Q: What does r²SCAN give for the point defect Zn_{i} in diamond (carbon)?
A: The Q_Bader(Zn), q = +2 is 1.27 e, the Q_Bader(Zn), q = 0 is 0.89 e, the Q_Bader(Zn), q = -1 is 0.89 e and the Q_Bader(Zn), q = -2 is 0.89 e.

Q: What does RPBE ΔSCF on r2SCAN+rVV10 geometries give for a surface Ru atom (bonded to H and 9 Ru; level with the adsorbate-free surface's top heavy atom) beside intact adsorbed 2,2,6,6-tetramethyl-3,5-heptanedione (enol) on adsorbate-free Ru(0001) (0.63 nm⁻² coverage) (remark: its lab check passed, but had no case like this)?
A: The Ru 3d5/2 core-level binding energy (CLBE, Fermi-level reference, aligned to one measured peak) is 279.63 eV and the Ru 3d5/2 binding energy shift relative to the substrate peak is -0.37 eV.

Q: What does PBE0-D3(BJ)//ωB97X-D3(BJ) give for the reactant complex of the gas-phase protolysis Hf(N(CH3)2)4 + (CH3)3CNH2 → Hf((CH3)3CNH)(N(CH3)2)3 + HN(CH3)2 (singlet) (remark: not checked against measurements)?
A: The H − H(separated reactants) at 298 K is -51.3 kJ mol⁻¹.

Q: What does r2SCAN+rVV10 give for a shorted capacitor of tetragonal (P42/nmc) HfO2 (100) between RuAl(110) electrodes (8 cation planes thick, clamped to the polar phase's lattice, pseudocubic indices, fourfold axis in the plane along the polar phase's long axis, CsCl-type RuAl strained to fit the film, abrupt single-domain model, planes counted from an interface, mean of both sides) (remark: not checked against measurements; the film's middle turned polar)?
A: The DOS(EF) of cation plane 1 is 0.101 per eV per cation, the DOS(EF) of cation plane 2 is 0.00585 per eV per cation, the DOS(EF) of cation plane 3 is 0.00051 per eV per cation and the DOS(EF) of cation plane 4 is 3.65e-05 per eV per cation.

Task: estimate the HSE06 on r2SCAN geometries result for an O atom (bonded to 1 In, 2 Ga and 1 Zn at 1.82 to 2.16 Å) in amorphous phase of In-Ga-Zn-O with 1:2:1 cation stoichiometry (non-defective cell, melt-quench realization 5) (remark: such values missed their lab check; a learned potential made the glass).
Answer: ¹⁷O quadrupolar coupling constant C_Q -2.50 MHz

Q: What does HSE06 on r2SCAN geometries give for an O atom (neighbours Zn at 1.92 Å (which has 5 O), Zn at 1.94 Å (4 O), Ga at 1.95 Å (4 O), Zn at 2.02 Å (4 O); 3.64 Å from the defect) at interstitial H (charge -1; as H on metal; nearest metals Zn at 1.6 Å, Ga at 1.7 Å, Ga at 3.1 Å, Zn at 3.2 Å and Zn at 3.4 Å) in Ga-Zn-O in the amorphous phase (Ga:Zn at. ratio 1:5) (remark: such values missed their lab check; a learned potential made the glass; usually not the lowest form at this charge)?
A: The ¹⁷O quadrupolar coupling constant C_Q is 1.76 MHz and the electric-field-gradient (EFG) asymmetry η is 0.65.

Task: estimate the r2SCAN ΔSCF on r2SCAN+rVV10 geometries result for a surface Al atom (bonded to 2 F and 2 O, and to N of the adsorbate; 0.8 Å below the adsorbate-free surface's top heavy atom) beside intact adsorbed SiMe2(NMe2)2 on amorphous Al2O3 with 7.2 F per nm² (coverage 0.90 per nm²) (remark: its lab check passed, but had no case like this; one small patch, and a learned potential made the glass; the surface is metastable, as it has a lower form).
Answer: Al 2p3/2 binding energy shift relative to the substrate peak 0.06 eV, Al 2p3/2 initial-state shift vs. the substrate line -0.17 eV and ΔBE_final(Al 2p3/2) vs. substrate peak 0.23 eV

Task: estimate the PBEsol on r2SCAN geometries result for an extra P atom in amorphous Cu50Ta50 (relaxed from the largest voids, mean over sites) (remark: not checked against measurements; a learned potential made the glass; some hops end in hardly any well; other atoms move most in some hops).
Answer: insertion energy at the transition state of the easiest hop, with respect to bulk P -0.55 eV

Task: estimate the r²SCAN result for an extra Co atom in borophosphosilicate glass with 3 B and 2 P per 14 Si (in charge state +1, mean value across supercells) (remark: the glass is a bond-switching model).
Answer: Bader charge of cobalt (Co) at the saddle point of the diffusion hop 0.83 e, transition-state total magnetic moment for migration 2 Bohr magnetons, shortest interatomic distance to Co at the migration transition state 2.04 Å and deformation energy of the glass at the diffusion transition state 0.66 eV

Q: What does BEEF-vdW on rev-vdW-DF2 geometries give for an ordered monolayer of the alkyne C12H5F17 (R-C≡CH → RCC* + ½ H2, R = 1H,1H,2H,2H-perfluorodecyl) on bare Co(0001) (2.72 molecules per nm², 1 per cell) (remark: not checked against measurements)?
A: The reaction energy per molecule relative to the uncoated surface and gas-phase molecules (negative = favorable) is -2.29 eV and the substrate workfunction (WF) before SAM deposition is 5.14 eV.

Task: estimate the DD-PBE0 on HSE06 geometries result for Na on Al's site in wurtzite AlN in P63mc (charge -1, spin 1/2, about Cs symmetry, nucleus: N with 3 Al at 1.80 to 1.82 Å and 1 Na at 2.17 Å, 3.61 Å from the atom with the most spin, mean of 2 alike).
Answer: ¹⁴N isotropic hyperfine coupling constant 0.80 MHz, axial part b of the ¹⁴N hyperfine interaction (A∥ = a_iso + 2b) 1.30 MHz, ¹⁴N nuclear quadrupole coupling constant -0.72 MHz and atomic spin population (Voronoi partitioning) 0.023 electrons

Task: estimate the r2SCAN ΔSCF on HSE06 geometries result for a Si atom (bonded to 1 F at 1.60 Å, 1 O at 1.63 Å and 2 Si at 2.33 Å; bonded to the added F; 0.6 Å into the Si from the Si/SiO2 interface at the channel's upper face) at a Si dangling bond (backed by two Si and one O) with added F (charge 0; 0.1 Å into the amorphous SiO2 from the Si/SiO2 interface at the channel's upper face) in a stack of HfO2-on-SiO2 bilayer on Si(001), structural model 2 (remark: atoms' shifts narrowly missed their lab check; one small model of the interface; the frozen core made Si's shifts 12% too large in test molecules).
Answer: Si 2p binding energy shift with respect to the same atom without the defect 0.83 eV

Task: estimate the HSE06 result for interstitial Zn (Zn_{i}) diffusion in cubic scandium sesquioxide (path: the lowest for long-range travel, charge +2) (remark: not checked against measurements).
Answer: migration barrier 0.79 eV, migration volume (positive if pressure raises the barrier) 5.3 Å³, rate of change of the diffusion barrier with equibiaxial tensile strain in the (001) plane, lowest value over orientations -100 meV/%, highest slope of migration energy vs. tensile biaxial strain in the (001) plane among hop orientations -40 meV/%, min. dE_m/dε over orientations (uniaxial stress ∥ [110], tensile ε > 0) -85 meV/% and largest (most positive) strain coefficient of the migration energy among orientations, under uniaxial tension along [110] 42 meV/%

Task: estimate the PBEsol on HSE06 geometries result for Hg on Si's site in zinc-blende SiGe in F-43m (an ordered alloy, charge +1, spin 3/2, about Td symmetry, nucleus: Hg with 4 Ge at 2.59 to 2.60 Å, part of the defect and with the most spin) (remark: the ground state is unsure; probably depends on the cell's size; sensitive to the k-mesh; the isotropic part lacks core polarization).
Answer: A_iso(¹⁹⁹Hg) -126 MHz and anisotropic ¹⁹⁹Hg hyperfine constant b (A∥ = a + 2b) 0.00 MHz

Task: estimate the r2SCAN+rVV10 result for one Sr atom on a free-standing trigonal-prismatic (1H) MoSe2 monolayer missing one Se atom from its upper face (remark: not checked against measurements; assumes that the spin changes freely).
Answer: penetration barrier from above, relative to the landing site 6.74 eV and energy barrier for penetration through the sheet from below, measured from the landing site 5.10 eV

Task: estimate the r2SCAN with HSE06 band edges result for the point defect As_{i} in 4H-carborundum (remark: a lower state may be missing; the guest may have taken a host atom's site).
Answer: zero-phonon line for electron capture in charge state +2 1.98 eV, lattice relaxation energy for electron capture by the +2 charge state 0.40 eV, average phonon energy for electron capture in charge state +2 118 meV, S (Huang–Rhys, lower bound) for e⁻ capture at q = +2 3.3, classical energy barrier to non-radiative electron capture by the defect in charge state +2 1.59 eV and emission linewidth at 300 K for electron capture by the +2 charge state 0.51 eV

Task: estimate the HSE06 at r2SCAN's lattice result for the (Si_{Ga} + Cu_{Ga}) complex in GaAs (gallium monoarsenide) (charge -1, Cs symmetry, local vibrational mode: the 2nd highest of 3).
Answer: harmonic vibrational frequency (64-site supercell, single k-point) 375 cm⁻¹

Q: What does RPBE on rescaled rev-vdW-DF2 geometries give for carbon in-diffusion at Mo(111) (carbon coverage 1.9 nm⁻², from the most favorable site on the surface to the most favorable one at most 2.15 Å beneath it) (remark: the same calculation in rev-vdW-DF2 missed its lab check)?
A: The overall classical barrier height (ZPE excluded) is 2.35 eV.

Q: What does r2SCAN+rVV10 give for an NbOI2-type monolayer of NbOClBr (Cl and Br on alternate bridges, with the metals paired across Cl) (uniform polarization reversal at fixed lattice, at the transition state) (remark: not checked against measurements)?
A: The min. Nb-O bond length (Nb CN 6) is 1.82 Å, the maximum Nb-O distance for Nb with 6 neighbors is 2.05 Å, the min. Nb-Cl bond length (Nb CN 6) is 2.44 Å, the maximum Nb-Cl distance for Nb with 6 neighbors is 2.45 Å and the r(Nb–Br) at the 6-coordinate Nb site is 2.67 Å.

Q: What does HSE06 give for the (Li_{i} + Zn_{Ga}) complex in monoclinic gallium sesquioxide (charge +2, spin 1, on the Ga site with 4 O at a mean 1.84 Å, about Cs symmetry, nucleus: O with 1 Li at 1.89 Å and 2 Ga at 1.89 to 2.02 Å, with the most spin, mean of 2 alike)?
A: The Fermi contact hyperfine coupling a_iso of ¹⁷O is -36.2 MHz, the ¹⁷O anisotropic HFCC A_aniso (A∥ = A_iso + 2A_aniso) is -59.7 MHz, the nuclear quadrupole coupling constant of ¹⁷O is -11.8 MHz, the EFG asymmetry (Vxx − Vyy)/Vzz is 0.55, the atomic spin population (Voronoi partitioning) is 0.775 electrons and the PAW-sphere s spin population of the atom is 0.015 electrons.

Task: estimate the HSE06 on r2SCAN geometries result for a Zn atom (bonded to 3 O and 1 H; to 4 O without the defect; 1.67 Å from the defect) at interstitial H (charge -1; as H on metal; nearest metals Zn at 1.6 Å, Zn at 1.7 Å, Zn at 2.8 Å, Ga at 3.0 Å and Zn at 3.1 Å) in amorphous Ga-Zn oxide (Ga:Zn = 2:1) (remark: such values missed their lab check; a learned potential made the glass; usually not the lowest form at this charge; the sign means little, as η is near 1).
Answer: nuclear quadrupole coupling constant C_Q of ⁶⁷Zn -19.7 MHz

Task: estimate the rev-vdW-DF2 result for an adsorbed layer of CH3 on Al-terminated NiAl(100) (supercell area of 1.0 nm²) (remark: not checked against measurements).
Answer: integral adsorption energy per adsorbate at 1.0 nm⁻² (negative if bound) -2.71 eV, integral adsorption energy per adsorbate at 6.0 nm⁻² (negative if bound) -2.64 eV, integral adsorption energy per adsorbate at 7.0 nm⁻² (negative if bound) -2.59 eV, integral adsorption energy per adsorbate at 8.0 nm⁻² (negative if bound) -2.54 eV, integral adsorption energy per adsorbate at 9.0 nm⁻² (negative if bound) -2.47 eV and integral adsorption energy per adsorbate at 10.0 nm⁻² (negative if bound) -2.30 eV

Task: estimate the PBE0-D3(BJ)//ωB97X-D3(BJ) result for the gas-phase ligand exchange Ta((CH3)3CN)(N(CH3)2)3 + SiH2Cl2 → Ta((CH3)3CN)(N(CH3)2)2Cl + SiH2ClN(CH3)2 (remark: not checked against measurements).
Answer: 298 K enthalpy of the transition structure for elementary step 2 of 2 on the singlet PES relative to infinitely separated reactants -9.4 kJ mol⁻¹

Q: What does r2SCAN+rVV10 give for rock salt Al0.75Sc0.25N with compensating vacancies on 2.08% of the cation sites and compensating vacancies on 2.08% of the N sites (stress-free, one quasi-random Al35Sc12N47 cell)?
A: The volume per cation is 18.21 Å³.

Q: What does r2SCAN+rVV10 give for a Cl atom (bonded to 2 Zn of the surface) of reacted ZrCl4 (split into Cl3F2Zr (with F2 from the slab, on O and Zn) and Cl (on Zn)) on fluorinated wurtzite ZnO(10-10) with 11.9 F per nm² (0.75 nm⁻² coverage) (remark: the surface is metastable, as it has a lower form; other products may be lower)?
A: The Cl(adsorbate)-Zn(surface) bond distance is 2.30 Å and the height h above the top non-H atom of the adsorbate-free slab is 0.1 Å.

Q: What does r2SCAN+rVV10 give for MoO2Cl2 adsorbed on GaN(0001) with 3/4 of the surface Ga atoms capped by H (molecularly adsorbed at 0.95 per nm²) (remark: not checked against measurements; the slab has an unscreened polarization field; at best metastable, as a reacted form is lower in r2SCAN+rVV10; a bond of the surface opens)?
A: The electronic adsorption energy ΔE_ads, exothermic negative is -1.82 eV.

Task: estimate the result of a collision-limit estimate on r2SCAN-D4//PBE0-D3(BJ) for the gas-phase reaction Cu(C5Me5)2 → Cu(C5Me5) + C5Me5 (remark: not checked against measurements; the functionals disagree widely).
Answer: log10(k∞,max/s⁻¹) at 200 °C -9.5, log10(k∞,max/s⁻¹) at 300 °C -4.5 and log10(k∞,max/s⁻¹) at 400 °C -1.0

Q: What does LDA give for the antipolar Pbca phase of Hf0.5Zr0.5O2 with 12.5% Ce substitution on the cation sublattice (in-plane cell vectors of the polar phase's (001) plane scaled by 0% biaxial strain, own orientation of lowest energy, one special quasi-random Hf14Zr14Ce4O64 cell) (remark: not checked against measurements)?
A: The pseudocubic short-axis length is 5.035 Å, the intermediate pseudocubic lattice constant is 5.050 Å and the longest pseudocubic axis is 5.230 Å.

Q: What does r2SCAN on HSE06 geometries give for the (Cu_{i} + Ge_{Si}) complex in quartz (silicon(IV) oxide) in P3221 (charge 0, spin 1/2, about C1 symmetry, nucleus: Si with 4 O at 1.61 to 1.62 Å, 2.78 Å from the atom with the most spin) (remark: this charge is never the stable one)?
A: The atomic spin population (Voronoi partitioning) is 0.005 electrons.

Task: estimate the r²SCAN result for Cl substituting for Cu at the Σ5 (310)[001] symmetric tilt grain boundary in θ-CuAl2 (one solute atom per 0.91 nm²) (remark: not checked against measurements).
Answer: free-surface segregation energy from its most stable form, off the lattice sites beside an empty Cu site, in bulk CuAl2 (negative if bound) (solute at its most stable site on either fracture surface) -4.02 eV

Task: estimate the r²SCAN result for InAs (indium monoarsenide) in F-43m (relaxed [100] tensile loading at a fixed hydrostatic pressure of 8 GPa, with the pressurized crystal as the stress and strain reference).
Answer: true tensile stress at 15% strain 10.3 GPa and true tensile stress at 17.5% strain 12.4 GPa

Task: estimate the RPBE//rev-vdW-DF2 result for the H-transfer step from adsorbed CHCCCHCCHO to the Ir(100) surface, CHCCCHCCHO* → CHCCCHCCO* + H* (remark: not checked against measurements).
Answer: ΔrE for separately adsorbed species -0.33 eV